Calculated properties

* Ga₃AlP₄ (P4̄3m), Fe interstitial (Feᵢ), ordered alloy, elemental reference states for all atomic chemical potentials: r2SCAN with HSE06 band edges (remark: a lower state may be missing; not checked against measurements) formation energy for EF in the middle of the band gap 2.33 eV, lowest-formation-energy charge state at midgap 1 e
* bare low-quartz SiO₂(0001) closed by Si-O-Si bridges, band of the rock of CH3 bonded to Si (mixed with the antisymmetric Si-C stretch of CH3 bonded to Si; the 2nd highest in wavenumber of 3 such; 2 modes per cell) at the reacting site after the step SiMe3(NMe2) → SiMe3* + NMe2*, simulation cell of 1.4 nm²: r2SCAN+rVV10 (remark: the product may have lower forms) fraction of the band's vibrational character from the assigned motion 59 %
* decomposition of surface-bound CH₃CCH₂N(CH₃)CH₃ to surface-bound N(CH₃)₂ and CH₃CCH₂ on aluminum-terminated Ni₂Al₃(101̄1): harmonic transition-state theory on rev-vdW-DF2 (remark: this method missed its lab check on barriers) log10(kf/s⁻¹) at 200 °C 7.5, log10(kf/s⁻¹) at 300 °C 8.8, log10(kf/s⁻¹) at 400 °C 9.7, base-10 logarithm of the per-site reverse rate constant in s⁻¹ at 300 °C and unit coverages 1.7
* BeO, layered hexagonal, buckling suppressed by constraint, Zn dopant on 8.33% of cation sites, cell and ions relaxed to zero stress, single Be₄₄Zn₄O₄₈ SQS cell: GGA-PBEsol (remark: not checked against measurements) energy difference from the wurtzite phase, E − E_wurtzite 278.1 meV per formula unit
* Rh(CH₂CHCH₂)(CO)₂* → Rh(CH₂CHCH)(CO)₂* + H* on the Si-terminated MnP-type RhSi(011) surface (b < a < c setting) with 12.6 Si nm⁻² preadsorbed, A = 1.58 nm²: RPBE//rev-vdW-DF2 (remark: an adsorbed state may be short-lived; the surface itself rearranges; the search may have missed a lower arrangement of the layer) reaction barrier measured from the adsorbed reactant 1.39 eV
* amorphous indium gallium zinc oxide with an atomic ratio of In:Ga:Zn = 1:3:2, O atom (bonded to 1 In, 2 Ga and 1 Zn; to 1 In, 1 Ga and 1 Zn without the defect; 3.24 Å from the defect) at interstitial H (charge -1; as a hydroxyl; nearest metals Ga at 2.5 Å, Zn at 2.5 Å, Zn at 2.6 Å, Ga at 2.7 Å and In at 2.9 Å): r²SCAN (remark: such values missed their lab check; a learned potential made the glass; metals trap two of the electrons, and in HSE06 such forms are almost never as stable as charge +1; includes a lasting rearrangement of the glass; the sign means little, as η is near 1) C_Q(¹⁷O) -1.75 MHz, quadrupolar asymmetry parameter ηQ 0.97
* Mg substituting for Ti with an associated O vacancy at the (100) 180° domain wall in the tetragonal phase of PbTiO₃, in-plane lattice (a, b) clamped to SrTiO₃, charge 0, defect coordinates (0.5, 0.5, 0.5) and (0.5, 0.5, 0) referred to the non-polar parent unit cell, 1 defect / 65 Å² of wall: r2SCAN+rVV10 (remark: not checked against measurements; the defect partly reverses its neighbours) binding energy of the defect to the domain wall, positive for attraction 0.054 eV
* reaction Mo(CH2CHCH2)Cp(CO)2* → Mo(cyclo[CCHCHCHCH])(CH2CHCH2)(CO)2* + H* on Mo(321): optB88-vdW//rev-vdW-DF2 (remark: the same calculation in rev-vdW-DF2 missed its lab check) transition-state energy relative to the gas-phase reactant -4.16 eV
* Al–CH₃ scission step Al[MeC(NMe)2](CH₃)* → Al[MeC(NMe)2]* + CH₃* on RuAl(110) (Al/Ru-terminated), Me-amd: N,N'-dimethylacetamidinate: harmonic transition-state theory on rev-vdW-DF2 (remark: this method missed its lab check on barriers) log10(kf/s⁻¹) at 200 °C 11.8, log10(kf/s⁻¹) at 300 °C 11.9, log10(kf/s⁻¹) at 400 °C 12.1, base-10 logarithm of the per-site reverse rate constant in s⁻¹ at 300 °C and unit coverages 11.4
* gas-phase proton-transfer reaction HfHI₃ + H₂ → HfH₂I₂ + HI: PW6B95-D3(BJ)//ωB97X-D3(BJ) (remark: the same calculation in ωB97M-V missed its lab check on transition metals' reaction enthalpies) H(products) − H(reactants) at 298 K 191.1 kJ/mol
* F on O's site in amorphous InGaZnO4 (cooled at 270 K/ps), at an O site originally bonded to Ga at 1.84 Å, Zn at 1.98 Å, Zn at 2.15 Å, In at 2.20 Å: HISS (remark: a learned potential made the glass; not checked against measurements; one site in one model) Fermi level, counted upwards from the conduction band minimum, at which the ion takes two electrons and parts into a neutral O vacancy and a distant ion (charge +1) 0.32 eV
* monoclinic hafnium oxide, In–Cu complex (In_Hf–Cuᵢ), lowest formation energy configuration for each q: r²SCAN (remark: not checked against measurements) (+/0) CTL above the VBM 2.09 eV, pressure coefficient of ε(+1/0) − EV -5 meV/GPa, pressure coefficient of EC − ε(+1/0) 10 meV/GPa
* bulk crystalline LaCl₃ (P63/m), etch reaction LaCl3(s) + 3 HI(g) → LaI3(g) + 3 HCl(g): ωB97M-V//r2SCAN+rVV10 (remark: only r2SCAN+rVV10 has a lab check's verdict) overall reaction energy, normalized per atom removed 3.91 eV
* O vacancy with added 2 F near the interface of SiO2 on Si(001) (model 3), 0.3 Å on the silicon side of interface no. 1: r²SCAN (remark: one site in one model; one charge is only metastable; the same calculation in HSE06 missed its lab check) E(+2/+1) − EV, with EV of Si -0.17 eV
* a-HfO₂-coated a-In₃GaZn₂O₈, Hf atom (bonded to 6 O at 1.98 to 2.26 Å; 2.6 Å from the defect's centre; 3.0 Å into the amorphous HfO2 from the interface) at interstitial H (charge +1; 0.7 Å into the amorphous HfO2 from the interface) in a stack: HSE06 ΔSCF (remark: atoms' shifts narrowly missed their lab check; one small model of the interface; the frozen core made Hf's shifts 21% too large in test molecules) Hf 4f core-level shift with respect to the mean binding energy in the interior of a-HfO₂ without the defect 0.52 eV
* HfB₂ (hafnium diboride) (P6/mmm), vacancy-mediated migration of Be, substitutional on the Hf site, paired with a Hf vacancy, chemical potentials limited by the elemental phases or spontaneous vacancy formation, competing compounds neglected: optB86b-vdW on r2SCAN geometries (remark: the same calculation in r2SCAN missed its lab check; may not be converged with the cell's size; diffusion in real samples may be far faster) activation energy for diffusion including vacancy formation in the hafnium-rich limit 9.36 eV, activation energy for diffusion including vacancy formation in the boron-rich limit 6.24 eV
* Al(111) (clean surface), surface Al atom (bonded to 8 Al, and to Co of the adsorbate; 0.2 Å above the adsorbate-free surface's top heavy atom) beside the adsorbed product of the step CoCp2 → Co(C5H5)* + C5H5*, 0.91 nm⁻² coverage: r2SCAN ΔSCF on r2SCAN+rVV10 geometries (remark: its lab check passed, but had no case like this; the product may have lower forms) EB(Al 2p3/2) (EF = 0, calibrated to one experimental line) 72.83 eV, Al 2p3/2 chemical shift referenced to the substrate's own Al 2p3/2 line 0.18 eV, initial-state contribution to the Al 2p3/2 core-level shift relative to the substrate peak 0.27 eV, final-state contribution to the Al 2p3/2 core-level shift relative to the substrate peak -0.09 eV
* gas-phase ligand exchange Ni(dmap)2 + AlH3 → NiH(dmap) + AlH2(dmap), dmap: 1-dimethylamino-2-propoxide: ωB97X-D3(BJ) r_Ni–H (new bond in product 1) 1.56 Å, Ni–H Mayer bond order in the first product (new bond) 0.95, first product's Hirshfeld charge on nickel 0.26 e, new Al–O bond length in the second product 1.75 Å, Mayer bond index for the Al-O bond formed in the second product 1.46, Hirshfeld partial charge q(Al) in the second product 0.37 e
* SnO₂ (tin dioxide) (P4₂/mnm), rutile type, shear system (001)[010], other stress components held at zero: GGA-PBEsol τ_true at shear strain γ = 1.4% 1.25 GPa, τ_true at shear strain γ = 3.5% 3.12 GPa, τ_true at shear strain γ = 7% 6.14 GPa, τ_true at shear strain γ = 10.5% 8.98 GPa, τ_true at shear strain γ = 14% 11.6 GPa, τ_true at shear strain γ = 17.5% 13.9 GPa
* the reaction CHCCCO* → CHCC* + CO* on Ir(100): optB88-vdW//rev-vdW-DF2 (remark: not checked against measurements) energy of reaction with all species adsorbed separately -0.72 eV
* AlN (aluminum nitride), Pd on the Al site (Pd_Al), charge -2, spin 1/2, about Cs symmetry, nucleus: N with 4 Al at 1.89 to 1.91 Å, 3.15 Å from the atom with the most spin: DD-PBE0 on HSE06 geometries ¹⁴N isotropic hyperfine coupling constant 8.12 MHz, dipolar hyperfine coupling T of ¹⁴N (A∥ = A_iso + 2T) 1.19 MHz, e²Qq/h (¹⁴N) -0.09 MHz, Voronoi atomic spin population ρ 0.025 electrons
* C (Fd-3m), interstitial C, charge -2, Cs symmetry, local vibrational mode: the highest of 3 found about its light atoms, mainly a stretch of C-C: r²SCAN (remark: the structure may be metastable in r2SCAN) modal kinetic energy fraction (one C at 1.33 Å from the defect C) 0.62, mode kinetic energy fraction on the defect C 0.27, squared amplitude of the normalized mass-weighted eigenvector on a C atom close to the defect 0.10, angle between ⟨100⟩ and the displacement of the defect C atom 14 degrees
* amorphous indium gallium zinc oxide with an atomic ratio of In:Ga:Zn = 1:1:4, Ga atom (bonded to 4 O; 2.73 Å from the defect) at an O vacancy (charge +2; the missing O was bonded to 1 In, 1 Ga and 2 Zn; nearest metals Zn at 2.6 Å, In at 2.6 Å, Ga at 2.7 Å, Zn at 2.8 Å and Ga at 3.2 Å): LAK on r2SCAN geometries (remark: such values missed their lab check; a learned potential made the glass) NQCC C_Q for Ga-71 17.8 MHz
* gaseous Ni(Me-amd)2, name: bis(N,N'-dimethylacetamidinato)nickel: r2SCAN-D4//ωB97X-D3(BJ) (remark: not checked against measurements) vertical ionization potential 6.03 eV, AIE 5.79 eV, adiabatic electron affinity (AEA) 0.09 eV, vertical detachment energy of the anion 0.82 eV